DFT results

monoclinic (P21/c) Hf0.5Zr0.5O2 with Tb on 12.5% of the cation sites and compensating vacancies on 3.12% of the O sites, stress-free, one quasi-random Hf14Zr14Tb4O62 cell by r²SCAN+rVV10 → mean Bader charge on Tb atoms 2.20 e, mean Bader charge on Hf atoms 2.71 e, mean Bader charge on Zr atoms 2.68 e, mean Bader charge on O atoms -1.36 e